DFT results

Calculations on an O atom (neighbours Ga at 2.04 Å (which has 5 O), In at 2.05 Å (5 O), In at 2.18 Å (6 O); 2.61 Å from the defect) at interstitial H (charge -1; as H on metal; nearest metals Zn at 1.7 Å, Zn at 1.7 Å, In at 2.6 Å, Ga at 3.3 Å and Zn at 3.3 Å) in non-crystalline InGaZnO4 with LAK ΔSCF on r²SCAN geometries (remark: not checked against measurements; a learned potential made the glass; usually not the lowest form at this charge; without the cell's charged background, about 0.2 eV higher per unit of positive charge) yield an O 1s core-level binding energy shift relative to the O average in the defect-free film of -0.80 eV.